* cubic AlSb, La_Al center, neutral, off-site La, vacancy–interstitial-like, defect concentration 1×10²⁰ cm⁻³: PBEsol (partly with r2SCAN force constants) + T-matrix and Boltzmann transport (remark: the same calculation in r2SCAN missed its lab check) average defect scattering rate of 0.5 THz phonons from the force-constant difference alone 0.35 ns⁻¹, average defect scattering rate of 1 THz phonons from the force-constant difference alone 13 ns⁻¹, average defect scattering rate of 1.5 THz phonons from the force-constant difference alone 110 ns⁻¹, average defect scattering rate of 2 THz phonons from the force-constant difference alone 97 ns⁻¹, average defect scattering rate of 3 THz phonons from the force-constant difference alone 49 ns⁻¹
* a-InGaZnO (In:Ga:Zn = 2:1:2), O atom (bonded to 2 In and 1 Ga; 3.53 Å from the defect) at an O vacancy (charge +2; the missing O was bonded to 1 In and 3 Zn; nearest metals Zn at 1.9 Å, Zn at 2.4 Å, Zn at 2.4 Å, In at 2.6 Å and Zn at 3.1 Å): DFT-r2SCAN (remark: not checked against measurements; a learned potential made the glass; without the cell's charged background, about 0.2 eV higher per unit of positive charge; with the core hole its sign may differ) initial-state O 1s core-level binding energy shift relative to the O average in the defect-free film 0.52 eV, O 1s binding energy shift in the initial-state approximation, relative to the same atom without the defect 0.44 eV
* isolated I impurity on an outermost-layer site of the (100) surface of ferromagnetic Ni, I moves off-site on relaxation: r2SCAN+rVV10 on rescaled rev-vdW-DF2 geometries (remark: the same calculation in rev-vdW-DF2 missed its lab check on pure metals; metastable, as the impurity lies lower away from the site) substitution energy with I referenced to HI(g) − ½ H2(g) and Ni to ferromagnetic bulk Ni -2.02 eV, energy of segregation from the corresponding site 5.2 Å deep to this site (negative if favorable) -4.63 eV
* alpha-quartz SiO2 (P3_221, No. 154), Li_i-B_Si associate, charge +1, spin 1/2, about C1 symmetry, nucleus: Li with 4 O at 1.90 to 2.07 Å, part of the defect, 1.9 Å from the atom with the most spin: DD-PBE0 on HSE06 geometries a_iso(⁷Li) -3.96 MHz, dipolar HFCC A_dip of ⁷Li (A∥ = A_iso + 2A_dip) 3.35 MHz, ⁷Li quadrupolar coupling constant C_Q 0.14 MHz, spin-up minus spin-down electron count in the atom's Voronoi cell 0.000 electrons
* a-Al2O3 with OH coverage of 7.2 nm⁻², C atom (bonded to 3 H and C; one of 3 alike) of intact adsorbed (3-aminopropyl)triethoxysilane, adsorbate coverage of 0.45 per nm²: HSE06 ΔSCF on r2SCAN+rVV10 geometries (remark: its lab check passed, but had no case like this; one small patch, and a learned potential made the glass; the surface is metastable, as it has a lower form) C 1s BE (vs. E_vac of the adsorbate-free surface, one-point calibration to experiment) 290.37 eV
* reaction (CH3)2NNH2* → N(CH3)2* + NH2* on Rh(111) precovered with 2.5 Me-amd per nm², 1.57 nm² cell, Me-amd: N,N'-dimethylacetamidinate: optB88-vdW//rev-vdW-DF2 (remark: the same calculation in rev-vdW-DF2 missed its lab check on clean surfaces' barriers) forward activation barrier from the adsorbed reactant 0.33 eV
* La + Pb system (two neutral atoms in free space), lowest-energy electronic solution found, vs. two non-interacting atoms: scalar-relativistic LDA (remark: not checked against measurements) interaction energy at a separation of 0.9 Å 592.1 eV, interaction energy at a separation of 1 Å 375.8 eV, interaction energy at a separation of 1.1 Å 243.0 eV
* zircon-type HfSiO4, V_Hf-P_Si associate, charge -3, atom: O with 1 P at 1.50 Å and 1 Hf at 2.09 Å, 1.5 Å from the defect: HSE06 ΔSCF on r2SCAN geometries (remark: such values missed their lab check) E_B(O 1s) − E_B(O 1s, perfect crystal) -0.60 eV